When an AgLa₃(110) slab in P4/mmm is calculated with r²SCAN, the surface energy γ is 0.71 J m⁻².